Crystal; Space group; Case; Theory; Remark; Result
monoclinic WAl4; Cm; -; r²SCAN; -; "rms displacement along one axis at 0 K (W) 0.027 Å; rms displacement along one axis at 0 K (Al) 0.052 Å"
orthorhombic Bi2O2S (bismuth oxysulfide); Pnnm; 2p3/2 core orbital of sulfur; HSE06; -; binding energy from the valence band top 159.05 eV
rhombohedral GeP2S6; R3; 600 K; r2SCAN+rVV10; -; "frequency below which heat is carried (50%) 53 cm-1; frequency below which heat is carried (90%) 88 cm-1"
NaBeB3O6; Pna21; holes; r2SCAN + SOC; The holes are so heavy that they may hop rather than move in bands, which the calculation assumes; "Seebeck coefficient at 600 K (doping 1e+18 per cm³) 820 μV/K; Seebeck coefficient at 600 K (doping 1e+19 per cm³) 622 μV/K; Seebeck coefficient at 600 K (doping 1e+20 per cm³) 423 μV/K; Seebeck coefficient at 600 K (doping 1e+21 per cm³) 223 μV/K"